Simulation summary

| Crystal | System | Method | Remark | Uncorrected ΔE_red (stoichiometric → reduced interface, vs. O2 at 0 K) [eV per O removed] |
|---|---|---|---|---|
| short-circuited Ru(0001)/Pca2_1-HfO2(111)/Ru(0001) heterostructure | 6 cation planes thick, hcp Ru strained to fit the film, abrupt single-domain model, polarization counted from cubic fluorite, with 1/2 O removed for each outermost cation at its top interface, polarized away from the top interface | PBEsol with a finer k-mesh on r2SCAN+rVV10 geometries | not checked against measurements; includes any change in the interface's reconstruction | 3.70 |